{"compound": "cubic Y2O3", "system": "Cl atom occupying an O lattice site, charge -1, spin 1, about C1 symmetry, nucleus: Y with 6 O at 2.23 to 2.37 Å, 3.53 Å from the atom with the most spin, mean of 2 alike", "method": "HSE06", "remark": "hardly checked against measurements for such a metal; the orbital term is left out, and may be large; the isotropic part lacks core polarization", "principal ⁸⁹Y hyperfine value (smallest in size) [MHz]": -10.6, "principal ⁸⁹Y hyperfine value (middle in size) [MHz]": -11.2, "principal ⁸⁹Y hyperfine value (largest in size) [MHz]": -15.8}